With vdW-DF-cx, we obtain for rhombohedral lead titanium hafnium oxide PbTi2HfO6 [No. 155] a computed band gap of 0.0 eV. Calculations on orthorhombic Al2AsGaP2 [No. 44] with HSE06@PBE yield a computed band gap of 2.2 eV.